DFT results

When CH2 adsorbed on Mo(110) precovered with 1.1 PhMe per nm² (surface cell area 1.75 nm²) is calculated with r2SCAN+rVV10//rev-vdW-DF2 (remark: the same calculation in rev-vdW-DF2 missed its lab check on clean surfaces; the clean surface's cell may differ in width), the E_ads − E_ads(clean surface), positive if weaker is 0.00 eV.